First-principles data

ωB97M-V/SMD//B3LYP-D4 gives HF-mediated scission, with H3O⁺ present, of the Ge-Ge σ bond in Ge(GeH3)2(OH)-GeH3 in water (cluster model of germanium) (1 mol dm⁻³ preassociated etchant, 3 further water molecules treated explicitly, direct adduct-free route, not the lowest-lying one located) (remark: this method missed its lab check; ωB97M-V's barriers for Ge and SiGe are far above those from measured etch rates) a Gibbs energy of activation at 25 °C taken as the largest increase from the reactants or any preceding minimum of 149.1 kJ/mol.
ωB97M-V/SMD//B3LYP-D4 predicts that Si–O bond cleavage in Si(OH)F2-OSi(OH)3 (a cluster model of SiO2) by H2F3⁻ in aqueous solution (microsolvated by 3 extra waters, 1 mol/L etchant, associative route, not the most favorable path found) (remark: this method missed its lab check) has a Gibbs energy of activation at 25 °C taken as the largest increase from the reactants or any preceding minimum of 28.9 kJ/mol.
LC-ωPBE-D3(BJ)/SMD//B3LYP-D4 predicts that the aqueous oxidation of the SiH-Si back bond at a corner site of an H-capped Si10 cluster modelling silicon (111), by ClO⁻ (stepwise oxidation mechanism, 3 additional explicit waters, etchant concentration 1 mol/L) (remark: this method missed its lab check; only the oxidant's O transfer was searched, and its Cl transfer may be much faster) has a Gibbs energy of activation at 25 °C taken as the largest increase from the reactants or any preceding minimum of 89.7 kJ/mol and a log10(k_Eyring/s⁻¹) per bond at 25 °C with 1 mol/L etchant of -2.9.
ωB97M-V/C-PCM//B3LYP-D4 gives the oxidation of the Si-Si linkage in SiH(SiH3)2-SiH3 (a molecular model of silicon) in aqueous media with H2O2 as the oxidant (stepwise oxidation mechanism, 6 additional explicit waters, etchant concentration 1 mol/L) (remark: this method missed its lab check) a Gibbs energy of activation at 25 °C taken as the largest increase from the reactants or any preceding minimum of 129.4 kJ/mol and a log10(k_Eyring/s⁻¹) per bond at 25 °C with 1 mol/L etchant of -9.9.
PBE0-D3(BJ)/SMD//B3LYP-D4 predicts that aqueous Zr-O scission with H3PO4 as the etching species (Zr(OH)3-OZr(OH)3 cluster for ZrO2) (no further explicit waters, etchant at 1 mol/L, a path on which the metal first binds the new group) (remark: this method missed its lab check; the metal has fewer neighbors than in many solids, so may react far more easily than its film; the metal may hold too few waters; ωB97M-V's barriers on metals are below measured ones; forms with a further bridge, which can be much lower, were left out) has a Gibbs energy of activation at 25 °C taken as the largest increase from the reactants or any preceding minimum on or off the reaction path of 51.9 kJ/mol and a log10(k_Eyring/s⁻¹) per bond at 25 °C with 1 mol/L etchant of 3.7.
ωB97M-V/C-PCM//B3LYP-D4 predicts that cleavage of SiH(NH2)2-H at its Si-H bond by the HF2⁻ anion in water, a cluster model of hydrogen-rich nitride or polysilazane (microsolvated by 3 extra waters, 1 mol/L etchant, associative route, not the most favorable path found) (remark: this method missed its lab check) has a Gibbs energy of activation at 25 °C taken as the largest increase from the reactants or any preceding minimum of 100.1 kJ/mol.
r2SCAN-D4/SMD//B3LYP-D4 predicts that the aqueous cleavage of the Ge-Si bond of GeH2-Si on an edge of a ten-atom cage cut from silicon and capped with H, as on a (100) face, with Si elsewhere (a cluster model of SiGe) by HF2⁻ (adduct-free direct pathway, 1 M etchant, 3 added explicit waters) (remark: this method missed its lab check; ωB97M-V's barriers for Ge and SiGe are far above those from measured etch rates) has a Gibbs energy of activation at 25 °C taken as the largest increase from the reactants or any preceding minimum of 151.3 kJ/mol and a log10(k_Eyring/s⁻¹) per bond at 25 °C with 1 mol/L etchant of -13.7.
ωB97M-V/SMD//B3LYP-D4 predicts that the aqueous oxidation of the Si-H bond of Si-H on the dimer of a nine-atom cage cut from Si(100) and capped with H (a cluster model of silicon) by peracetic acid with HF (3 further explicit waters, etchant at 1 mol/L, its parts already together, an alternative to the lowest path found, multistep oxidation) (remark: this method missed its lab check) has a Gibbs energy of activation at 25 °C taken as the largest increase from the reactants or any preceding minimum of 134.5 kJ/mol.
PBE0-D3(BJ)/SMD//B3LYP-D4 gives the aqueous oxidation of the Si-P bond of SiH2(OH)-PH2 (a cluster model of phosphorus-doped silicon) by peracetic acid (3 further explicit waters, etchant at 1 mol/L, a second alternative to the lowest path found, multistep oxidation) (remark: this method missed its lab check) a Gibbs energy of activation at 25 °C taken as the largest increase from the reactants or any preceding minimum of 84.1 kJ/mol.
r2SCAN-D4/SMD//B3LYP-D4 gives aqueous Ga-O scission with H3PO4 as the etching species (Ga(OH)F(H2O)-OGa(OH)2(H2O) cluster for Ga2O3) (3 additional explicit waters, etchant concentration 1 mol/L, via initial coordination of the entering group to the metal) (remark: this method missed its lab check; the metal has fewer neighbors than in many solids, so may react far more easily than its film; the metal may hold too few waters; ωB97M-V's barriers on metals are below measured ones; forms with a further bridge, which can be much lower, were left out) a Gibbs energy of activation at 25 °C taken as the largest increase from the reactants or any preceding minimum of 52.1 kJ/mol and a log10(k_Eyring/s⁻¹) per bond at 25 °C with 1 mol/L etchant of 3.7.
LC-ωPBE-D3(BJ)/SMD//B3LYP-D4 predicts that Si–N bond cleavage in Si(CH2SiH3)(OH)2-NHSiH3 (a cluster model of SiCN) by H2PO4⁻ in aqueous solution (3 added explicit waters, c(etchant) = 1 mol/L, along the associative path) (remark: this method missed its lab check; ωB97M-V's Si-N barriers are far below those from measured etch rates) has a Gibbs energy of activation at 25 °C taken as the largest increase from the reactants or any preceding minimum of 60.9 kJ/mol and a log10(k_Eyring/s⁻¹) per bond at 25 °C with 1 mol/L etchant of 2.1.
ωB97M-V/SMD//B3LYP-D4 gives hydrolysis of the B-O bond in B(OH)2-OSi(OH)3 (a borosilicate glass cluster model) by water in aqueous solution (+2 explicit H2O, pure H2O, associative, not the lowest path found) (remark: this method missed its lab check) a Gibbs energy of activation at 25 °C taken as the largest increase from the reactants or any preceding minimum of 74.0 kJ/mol.
ωB97M-V/C-PCM//B3LYP-D4 predicts that Si–N bond cleavage in the silicon nitride cluster model Si(NHSiH3)F2-NHSiH3 by F⁻ with NH4⁺ in aqueous solution (microsolvated by 3 additional H2O, c(preassociated etchant) = 1 mol/L, competing associative path, not the lowest path found) (remark: this method missed its lab check; ωB97M-V's Si-N barriers are far below those from measured etch rates) has a Gibbs energy of activation at 25 °C taken as the largest increase from the reactants or any preceding minimum of 59.6 kJ/mol.
r2SCAN-D4/SMD//B3LYP-D4 predicts that the rupture of the Si–N linkage of the SiF2-NH moiety in a ring-shaped silicon nitride model cluster, SiF2NH(SiH2NH), by H3PO4 in water (microsolvated by 3 extra waters, 1 mol/L etchant, associative route, not the most favorable path found) (remark: this method missed its lab check; ωB97M-V's Si-N barriers are far below those from measured etch rates) has a Gibbs energy of activation at 25 °C taken as the largest increase from the reactants or any preceding minimum of 26.8 kJ/mol.
ωB97M-V/SMD//B3LYP-D4 gives the Si-N cleavage reaction in silicon nitride wet etching by aqueous H2PO4⁻ (model cluster Si(NHSiH3)(NH2)2-NH2) (microsolvated by 3 extra waters, 1 mol/L etchant, associative route, not the most favorable path found) (remark: this method missed its lab check; ωB97M-V's Si-N barriers are far below those from measured etch rates) a Gibbs energy of activation at 25 °C taken as the largest increase from the reactants or any preceding minimum of 30.0 kJ/mol.
ωB97M-V/SMD//B3LYP-D4 gives aqueous Si-Si bond cleavage of Si(OH)F-Si by water with H3PO4 assisting, ten-atom silicon cage capped with H, edge site, as on the (100) face (cluster model) (3 added explicit waters, c(etchant) = 1 mol/L, along the associative path) (remark: this method missed its lab check) a Gibbs energy of activation at 25 °C taken as the largest increase from the reactants or any preceding minimum of 83.9 kJ/mol, a log10(k_Eyring/s⁻¹) per bond at 25 °C with 1 mol/L etchant of -1.9 and a log10 of the bimolecular Eyring rate constant per bond (L mol⁻¹ s⁻¹, 25 °C, dilute limit) of -1.9.